| Formula | Space group | Case | measured | Functional | Result |
|---|---|---|---|---|---|
| KNa₂H₂F | Amm2 | - | - | HSE06 | calculated energy band gap 4.7 eV |
| ZrTiAs | I4/mmm | - | a = 3.793, c = 14.802 Å (La2Sb type) | r2SCAN | lattice parameter a 3.783 Å; c 14.84 Å; density 6.695 g/cc; mean nearest-neighbour distance 2.714 Å; mean Ti–neighbor distance (8 nearest neighbors) 2.685 Å |
| SiGe7 | P-4m2 | - | - | HSE12 | atomic volume 22 Å³/atom |
| Ca₂ZnC₃N₆ | C2/m | at 16 gigapascals | - | r2SCAN | calculated energy band gap 4.0 eV |